Sr4Au5Ge3 in Cm, #8 / DFT-r2SCAN / 5d orbital population per Au atom (occupied states) 9.8 / mean energy of the filled gold 5d states measured from the Fermi level -4.71 eV / 4s orbital population per Ge atom (occupied states) 1.7 / mean energy of the filled germanium 4s states measured from the Fermi level -8.45 eV / 4p orbital population per Ge atom (occupied states) 3.5 / mean energy of the filled germanium 4p states measured from the Fermi level -2.63 eV
Ba2Pd6AuGe in C2/m, #12 / DFT-r2SCAN / 5p orbital population per Ba atom (occupied states) 6.0 / mean energy of the filled barium 5p states measured from the Fermi level -13.37 eV / 4d orbital population per Pd atom (occupied states) 9.5 / mean energy of the filled palladium 4d states measured from the Fermi level -2.55 eV / 5d orbital population per Au atom (occupied states) 9.7 / mean energy of the filled gold 5d states measured from the Fermi level -4.30 eV
CaCdSnO4 in Imma / DFT-r2SCAN / 2p orbital population per O atom (occupied states) 5.2 / occupied O 2p band center relative to the valence band maximum -2.22 eV
MnAlSiO5 in Pnnm, #58 / r²SCAN+U / 2p orbital population per O atom (occupied states) 5.2 / occupied O 2p band center relative to the valence band maximum -3.67 eV
MgTe in R-3m, #166 / r²SCAN+rVV10 / 5s orbital population per Te atom (occupied states) 1.9 / occupied Te 5s band center relative to the valence band maximum -10.31 eV / 5p orbital population per Te atom (occupied states) 5.2 / occupied Te 5p band center relative to the valence band maximum -1.82 eV
Li4P2O7 in C2/c, #15 / DFT-r2SCAN / 3p orbital population per P atom (occupied states) 1.1 / occupied P 3p band center relative to the valence band maximum -4.71 eV / 2p orbital population per O atom (occupied states) 5.1 / occupied O 2p band center relative to the valence band maximum -2.37 eV
Ta6IrSn in Pm-3, #200 / DFT-r2SCAN / 5d orbital population per Ta atom (occupied states) 4.1 / mean energy of the filled tantalum 5d states measured from the Fermi level -2.41 eV / 5d orbital population per Ir atom (occupied states) 7.7 / mean energy of the filled iridium 5d states measured from the Fermi level -3.57 eV / 5s orbital population per Sn atom (occupied states) 1.2 / mean energy of the filled tin 5s states measured from the Fermi level -9.13 eV
ScPSe3 in R-3 / r²SCAN+rVV10 / 3d orbital population per Sc atom (occupied states) 1.7 / mean energy of the filled scandium 3d states measured from the Fermi level -3.42 eV / 3p orbital population per P atom (occupied states) 3.0 / 4p orbital population per Se atom (occupied states) 4.5 / mean energy of the filled selenium 4p states measured from the Fermi level -4.15 eV